aphthitalite (K3NaS2O8) | PBE+D3(BJ) | theoretical band gap 5.59 eV
RuOCl2 [Immm], two-dimensional (2D) nanosheet, 2 monolayers | PBE+D3(BJ) (remark: doubtful) | cleavage energy 0.16 J/m²
MoWS2Se2, two-dimensional (2D) nanosheet | PBEsol (remark: doubtful) | electron affinity 4.22 eV
InTaS2Se2(001) slab [P2_1/c], 12.7 Å thick film | PBEsol | ionization potential 5.82 eV
rock-salt LuS [Fm-3m], (110) surface, 9.4 Å film | PBE+D3(BJ) | theoretical band gap 0.00 eV
beta-gallium mononitride(110) slab, 8.0 Å thick film | PBE | electron affinity 4.32 eV [measured: GaN (P63mc): electron affinity = 4.07 eV]
hexagonal La2O2S [P-3m1], neutral O interstitial, 30-atom cell | PBEsol | largest shift of a host atom 0.397 Å
WC-type niobium(III) nitride [P-6m2], neutral O interstitial defect (O(i)), periodic cell with 36 atoms | PBE | density of states within about 0.4 eV of the Fermi level 0.106 states/eV per atom
Na2Mg2SbP [Cm] | r²SCAN | energy of formation -0.53 eV per atom
BeZn2S2Te(010) slab [Imm2], 7.8 Å thick film | r²SCAN | ionization potential 5.05 eV
AlB2N2P(100) slab [Imm2], 6.4 Å thick film | r²SCAN | density of states within about 0.2 eV of the Fermi level 0.076 states/eV per atom
yttrium monoaluminate (YAlO3) [R-3c], (11-20) facet, 5.3 Å thick film | RPBE | ionization potential 6.01 eV